Computed values

Compound  Space group  System  Theory  Remark  Result
tetragonal Cu1 Pt1 W1  P4/nmm  -2% biaxial strain parallel to (110)  r²SCAN+D3(BJ)+SOC  -  density of electronic states g(E) within roughly 0.2 eV on either side of the Fermi level 0.402 states/eV per atom; strain-induced change in total energy 10.42 meV per atom; avg. in-plane stress (+ = tension) -6.189 GPa
tetragonal Co2 Nb1 Rh1  P4/mmm  -  hybrid DFT (HSE06)  without LO-TO splitting  ω<sub>max</sub>(Γ) 280 cm⁻¹
Sr2PtPd3  R-3m  +1.6% biaxial strain in the (10-10) plane  PET-MAD-S 1.6 (machine-learned potential)  -  lowest zone-centre optic mode frequency (negative when imaginary) 78.38 cm⁻¹
K2BaSnI6  R3  -  DFT (r2SCAN)  -  cell parameter a 8.698 Å; c 22.52 Å; density ρ 3.699 g/cm³; average nearest-neighbor distance ⟨d<sub>NN</sub>⟩ 3.285 Å; mean interatomic distance between potassium and its 6 nearest neighbouring atoms 3.558 Å
CrGeS2  R-3m  -  hybrid DFT (HSE06)  not the ground state  density of electronic states g(E) within roughly 0.2 eV on either side of the Fermi level 0.192 states/eV per atom; spin polarization around the Fermi energy 24.46 %; maximum site-projected spin moment 2.911 Bohr magnetons
hexagonal Ag3 B1 Mg1  P6<sub>3</sub>/mmc  same cell size and shape as MgRh<sub>3</sub>B  TASK  -  density of electronic states g(E) within roughly 0.2 eV on either side of the Fermi level 0.184 states/eV per atom
tetragonal Ba1 S4 W1  I4<sub>1</sub>/amd  -  hybrid DFT (HSE06)  -  mean atomic volume 32.7 Å³ per atom
trigonal Hf1 S3 Se3 Zr2  P3m1  -  HSE06+D3(BJ)  -  theoretical minimum vertical band gap 2.019 eV; harmonic mean of the directional hole effective masses 0.317 m_0
hexagonal Al3 Hf2 Ti2  P6/mmm  -  mBEEF  -  mean atomic volume 17.5 Å³ per atom
monoclinic Mn3 Ni6 Pd1 Pt2  C2/m  -  SOGGA  -  total magnetic moment per atom 1.15 μB/atom
hexagonal Hf1 N1 Y1  P-6m2  -  r²SCAN+SOC  -  density of electronic states g(E) within roughly 0.2 eV on either side of the Fermi level 0.412 states/eV per atom
trigonal Ag2 Co1 In1 Pd1  P3m1  +0.8% biaxial strain parallel to (0001)  DFT (r2SCAN)  -  mean atomic volume 18.4 Å³ per atom
rhombohedral Al1 In1 P1 Sb1  R3m  -2.4% biaxial strain parallel to (0001)  DFT-PBEsol  -  lowest zone-centre optic mode frequency (negative when imaginary) 45.71 cm⁻¹
ZnZrO3  Pnma  -  optB88-vdW  -  harmonic mean of the directional hole effective masses 1.006 m_0
zinc-blende germanium carbide  -  -  HSE12+SOC  -  theoretical electronic band gap 2.66 eV
tetragonal Br1 Hg2 I1  P4<sub>2</sub>cm  same cell size and shape as Au<sub>2</sub>BrI  rVV10  -  theoretical electronic band gap 0.00 eV